Simulation summary

DFT-HSE06 gives Zr on Hf's site in monoclinic HfO2 (space group P21/c) (charge -1, spin 1/2, about C1 symmetry, nucleus: Hf with 7 O at 2.05 to 2.25 Å, 3.57 Å from the atom with the most spin) (remark: hardly checked against measurements for such a metal; the orbital term is left out, and may be large; the isotropic part lacks core polarization) a smallest-magnitude principal value of the ¹⁷⁷Hf hyperfine tensor of 7.00 MHz, a hafnium-177 hyperfine interaction tensor eigenvalue with the middle absolute value of 7.42 MHz and a ¹⁷⁷Hf principal hyperfine coupling constant (largest in magnitude) of 8.07 MHz.